Calculated properties

r2SCAN+rVV10 gives bare Mo(211) following nitrogen adsorption, 2.1 × 10¹⁴ cm⁻² N added (0.97 nm² cell) (remark: from a provisional projection; its electronic state is in doubt; r2SCAN+rVV10's magnetism here may be an artefact) a mean N-Mo ICOHP (added N bonded to 4 Mo) of -4.14 eV and a mean N-Mo bond order ICOBI (added N bonded to 4 Mo) of 0.61.